| Crystal | Space group | Case | Method | Density [g/cm³] | Mean distance to the nearest neighbour [Å] |
|---|---|---|---|---|---|
| VOBr2 | Immm | spins alternating (001) planes | r²SCAN+D3(BJ) | 4.510 | 2.168 |